DFT results

Task: estimate the rev-vdW-DF2 result for the band of the symmetric Si-C stretch of C bonded to four Si (mixed with the motion of the slab's own bonds; skeletal bend at C bonded to four Si; one mode per cell) at the reacting site after the step SiH2Cl2(g) → SiHCl2* + H* (at the two atoms of one dimer (bare Si and bare C)) on pristine Si(001)(2×1) (2.4 nm² surface cell) (remark: the product may have lower forms).
Answer: harmonic wavenumber 562 cm-1

Task: estimate the r2SCAN+rVV10 result for a gain peak (mostly the O-H stretch of hydrogen-bonded OH bonded to Si) in the infrared difference spectrum (after less before, reacting groups only, field normal to the surface, 20 cm-1 line width) of the step O-Hf(OMe)3* → O-HfH(OMe)2* + H2C=O (earlier: Hf(OMe)4 monomer binds at O-H and loses OMe as MeOH) on α-cristobalite SiO2(101) with 4.9 single silanols per nm² (1.6 nm² cell) (remark: such values missed their lab check in r2SCAN+rVV10; the product may have lower forms).
Answer: harmonic wavenumber 3264 cm-1

Task: estimate the rev-vdW-DF2 result for the band of the antisymmetric N-H stretch of weakly hydrogen-bonded NH2 bonded to Si (one mode per cell) at the reacting site after the step N-H* + Hf(NEtMe)4 → N-Hf(NEtMe)3* + HNEtMe on β-Si₃N₄(0001) with NH₂ and NH coverages of 6.0 and 6.0 nm⁻² (1.5 nm² surface cell) (remark: such values missed their lab check in r2SCAN+rVV10; the product may have lower forms).
Answer: harmonic wavenumber 3485 cm-1